compound & space group & method & remark & result \\
\hline
NaAgNb2O6 & R3 & SevenNet-l3i5 (machine-learned potential) & without LO-TO splitting & highest zone-center phonon 869 cm⁻¹ \\
Co2PdNiAs2 & P-62m & PET-OMat-S (machine-learned potential) & - & elastic constant C11 179.3 GPa; elastic constant C12 195.2 GPa; elastic constant C13 132.2 GPa; elastic constant C33 157.6 GPa; elastic constant C44 -33.88 GPa \\